{"formula": "NaPb2PdF11", "sg": "Cm, monoclinic", "xc": "r²SCAN", "E_form [eV atom⁻¹]": -2.10}